DFT results

zinc-blende ZnSe (space group F-43m) | HSE06 hybrid DFT | calculated electronic band gap: 2.4 eV [experimental value: band gap = 2.6 eV (0 K)]